[HSE] ScGaAlP3 (C222): crystallographic density Dx = 2.910 g/cm3, mean nearest-neighbor separation = 2.411 Å, length of lattice vector a = 5.585 Å, b-axis length = 16.86 Å, cell parameter along the c axis = 5.686 Å, mean Ga–neighbor distance (4 nearest neighbors) = 2.400 Å